crystal & system & method & remark & result \\
\hline
α-cristobalite SiO2(101) with 4.9 single silanols per nm² & reaction O-H* + SiH3(NsBu2) → O-SiH2(NsBu2)* + H2 (first ligand exchange; NsBu2 = di-sec-butylamido), 1.63 nm² cell & RPBE//r²SCAN+rVV10 & r2SCAN+rVV10 missed its lab check on barriers & E_act (adsorbed reactants → TS) 1.58 eV; relative energy of the TS (separated reactants = 0) 1.84 eV; E(TS) − E(adsorbed products) 2.25 eV; overall energy barrier including desorption (largest rise from any state to a subsequent one) 1.84 eV \\
Si(100)-(2×1):H with one H per dimer atom & etch step (*Si)2(*SiH)Si• + BCl3(g) → (*Si)2(*SiH)SiCl + BCl2(g) (the dangling bond taking Cl from BCl3), lateral cell size: 1.18 nm² & r²SCAN+rVV10 & this method missed its lab check on barriers; semilocal DFT tends to lower or remove radicals' barriers & E_act (adsorbed reactants → TS) 1.12 eV; relative TS energy (separated reactants = 0) 0.60 eV; E(TS) − E(adsorbed products) 0.04 eV; overall energy barrier (largest increase from any state to a subsequent one, including desorption) 1.30 eV \\
hydroxylated m-HfO2(-111) (2.3 terminal OH nm⁻², 2.3 bridging OH nm⁻²) & reaction O-GaMe2* + H2O → O-GaMe(OH)* + CH4 (co-reactant's ligand exchange; following O-H* + GaMe3 → O-GaMe2* + CH4; the grafted Ga is bonded to one O and one OH of the surface), computational cell spanning 1.31 nm^2 & RPBE//r²SCAN+rVV10 & r2SCAN+rVV10 missed its lab check on barriers; a higher saddle may lie on the way; the barrier may be largely the molecule's release from another site & E_act (adsorbed reactants → TS) 1.19 eV; relative energy of the TS (separated reactants = 0) 0.45 eV; E(TS) − E(adsorbed products) 1.80 eV \\
hydroxylated α-Al2O3(0001) surface with 15.3 nm⁻² of bridging OH & reaction O-H* + SiMe4 → O-SiMe3* + CH4 (first ligand exchange), computational cell spanning 1.37 nm^2 & rev-vdW-DF2//r²SCAN+rVV10 & r2SCAN+rVV10 missed its lab check on barriers & E_act (adsorbed reactants → TS) 2.29 eV; relative energy of the TS (separated reactants = 0) 1.89 eV; E(TS) − E(adsorbed products) 1.70 eV; overall energy barrier including desorption (largest rise from any state to a subsequent one) 2.30 eV \\
hydroxylated β-Ga2O3(010) with 5.8 terminal and 5.8 bridging OH/nm² & reaction O-Sn(NMe2)3* + H2O → O-Sn(NMe2)2(OH)* + HNMe2 (co-reactant's ligand exchange; following O-H* + Sn(NMe2)4 → O-Sn(NMe2)3* + HNMe2; the grafted Sn is bonded to one O and one OH of the surface), 1.37 nm² simulation cell & HSE06-D3(BJ)//r²SCAN+rVV10 & r2SCAN+rVV10 missed its lab check on barriers; a higher saddle may lie on the way; the reference surface relaxed to a lower form; the saddle may be that of another motion & barrier height referenced to the adsorbed state 1.42 eV; saddle-point energy relative to the separated reactants 0.64 eV; reverse activation barrier measured from the adsorbed final state 0.64 eV \\
InAs (110) surface, no adsorbates & etch step *InBr + Br2(g) → *InBr-Br + Br (on 1 As), where Br is shared with In (Br2 splitting its Br-Br bond; once the site has reacted with 1 Br2), in-plane supercell area: 1.57 nm2 & HSE06-D3(BJ)//r²SCAN+rVV10 & not checked against measurements; a barrierless path may exist; a higher saddle may lie on the way; a lower path may exist; the saddle covers only a later part of the step & ETS − EIS 0.26 eV; transition-state energy vs. reactants at infinite separation -2.38 eV \\
Ge(111) with a single bromine atom chemisorbed on each first-layer germanium atom & etch step (*Ge)3GeBr + HF(g) → (*Ge)2GeBrF + *GeH (HF breaking the Ge-Ge back bond), lateral cell size: 1.25 nm² & HSE06-D3(BJ)//r²SCAN+rVV10 & r2SCAN+rVV10 missed its lab check on barriers; a higher saddle may lie on the way; other bonds change too & E_act (adsorbed reactants → TS) 2.98 eV; relative TS energy (separated reactants = 0) 2.80 eV; largest energy rise from any state to a later one on the reaction profile (overall barrier) 2.98 eV \\
amorphous ZrSiO4 & reaction Si-O + NH3 → Si-NH2 + H-O of one molecule with one Si-O bond, at one 1.68 Å bond picked for a low product, with the attacked Si bonded to 4 O, and the leaving O to 1 Si and 2 Zr at angles of 101° and 129° to the bond & r²SCAN on r²SCAN+rVV10 geometries & barely checked against measurements; a learned potential made the glass; other bonds change too; probably about 0.2 eV too low, to judge by coupled cluster on molecules; the search is unsure in glasses with a metal; includes the molecule's move from another atom, where it may react more easily & Ea (from the molecule's lowest state next to the bond) 2.64 eV \\
(0001)-oriented β-Si3N4 covered by NH2 and NH species at respective areal densities of 6.0 and 6.0 per nm² & etch step (*N)2Si(OH)2 + H2O(g) + H2O(g) → (*N)Si(OH)3 + *NH + H2O(g) (H2O breaking the Si-N back bond, with a second H2O as the proton's relay; once the site has reacted with 1 H2O; the site also has a dative bond to *NH2), lateral cell size: 1.50 nm² & HSE06-D3(BJ)//r²SCAN+rVV10 & r2SCAN+rVV10 missed its lab check on barriers; a higher saddle may lie on the way; a lower path may exist; includes the relief of any strain from the step before; other bonds change too & ΔE‡ from an intermediate 2.24 eV; relative TS energy (separated reactants = 0) 1.09 eV; E(TS) − E(adsorbed products) 2.80 eV \\
β phase of the clean GaAs(001)-c(4×4) surface & reaction In(CH3)3(g) → In(CH3)2* + CH3* (dissociative adsorption) at the two atoms of one dimer (bare As and bare As), dimer in the middle position of its block, in-plane cell area 1.28 nm² & HSE06-D3(BJ)//r²SCAN+rVV10 & r2SCAN+rVV10 missed its lab check on barriers & barrier height referenced to the adsorbed state 1.14 eV; saddle-point energy relative to the separated reactants 0.36 eV; barrier for the reverse reaction 2.07 eV; maximum uphill energy along the reaction pathway, from any state to any later one 1.14 eV \\
Si0.5Ge0.5(100)-(2×1), with one F on each dimer atom & etch step (*Ge)(*Si)GeF2 + HF(g) → (*Ge)GeF3 + *SiH (HF breaking the Ge-Si back bond; once the site has reacted with 1 F2), at the Ge that starts bonded to F at 1.72, F at 1.78, Si at 2.40 and Ge at 2.43 Å, whose 2.40 Å bond breaks, 1.22 nm² cell & rev-vdW-DF2//r²SCAN+rVV10 & r2SCAN+rVV10 missed its lab check on barriers; one random arrangement of the alloy & E_act (adsorbed reactants → TS) 1.86 eV; relative TS energy (separated reactants = 0) 1.40 eV; reverse activation barrier 1.57 eV \\
AlN (10-10) surface, otherwise clean & reaction Ga(CH3)2* → GaCH3* + CH3* (decomposition of an adsorbed fragment; the group's CH3 moves to a surface Al atom that is three or more bonds from its site, and its Ga atom bonds to a surface N atom that is two bonds from its site) at two bonded surface atoms (Al-H and N-Ga(CH3)2), 1.23 nm² simulation cell & rev-vdW-DF2//r²SCAN+rVV10 & r2SCAN+rVV10 missed its lab check on barriers & energy barrier 0.21 eV; barrier for the reverse reaction 0.22 eV \\